## delafossite silver cobalt oxide (R-3m), spin-paired calculation
r²SCAN results
density: 7.59 g/cm³
cohesive energy: 4.32 eV/atom

## NiPdGe (P-62m)
r²SCAN results
density: 9.84 g/cm³
energy above competing phases: 42 meV/atom
cohesive energy: 4.61 eV/atom
states at Fermi level: 0.26 per eV per atom
experiment: NiPdGe (PbFCl type, P4/nmm): density = 9.74 g/cm³ (X-ray density, X-ray diffraction)

## Sc3Te4 (I4/mmm)
r²SCAN results
density: 5.39 g/cm³
energy above competing phases: 80 meV/atom
cohesive energy: 4.39 eV/atom
states at Fermi level: 0.36 per eV per atom

## Al2Te2Se (Cc)
r²SCAN+rVV10 results
density: 4.31 g/cm³
energy above competing phases: 20 meV/atom
cohesive energy: 3.70 eV/atom

## RbAgHfTe3 (P2_1/m)
r²SCAN+rVV10 results
density: 6.57 g/cm³
energy above competing phases: -17 meV/atom
cohesive energy: 3.94 eV/atom

## Y4ZrN5 (I4/m)
r²SCAN results
density: 6.13 g/cm³
energy above competing phases: 9 meV/atom
cohesive energy: 6.58 eV/atom
states at Fermi level: 0.15 per eV per atom

## spinel Lu2MnS4
r²SCAN results
density: 5.47 g/cm³
energy above competing phases: -5 meV/atom
cohesive energy: 5.37 eV/atom
experiment: density = 5.44 g/cm³ (spinel)

## RaAg2GeS4 (I-42m)
r²SCAN+rVV10 results
density: 5.55 g/cm³
energy above competing phases: -26 meV/atom
cohesive energy: 3.94 eV/atom